DFT results

Si(100)-(2×1) with two Br atoms per dimer, one at each end, Mo atom (in Cl2MoO2; bonded to 2 O and 2 Cl, and to Br of the surface) of reacted MoO2Cl2 (turned into BrCl2MoO2 (with Br from the slab, on Si)), adsorbate coverage of 0.85 per nm² by r2SCAN ΔSCF on r2SCAN+rVV10 geometries (remark: not checked against measurements; other products may be lower; less sure for a transition metal in a compound) → initial-state term of the Mo 3d5/2 BE shift against Mo with bonds to 2 O and 2 Cl in MoO2Cl2 vapour 0.55 eV
hydroxylated hexagonal La2O3(0001) with a surface OH concentration of 10.0 × 10¹⁴ cm⁻², Mo atom (bonded to 2 O and 2 Cl, and to 2 O of the surface) of intact adsorbed MoO2Cl2, adsorbate coverage of 0.83 per nm² by r2SCAN ΔSCF on r2SCAN+rVV10 geometries (remark: not checked against measurements; one of several forms of this termination; the surface is metastable, as it has a lower form; partly dissociated, with a bond stretched by over 18%; a bond of the surface opens; less sure for a transition metal in a compound) → initial-state term of the Mo 3d5/2 BE shift against Mo with bonds to 2 O and 2 Cl in MoO2Cl2 vapour -2.03 eV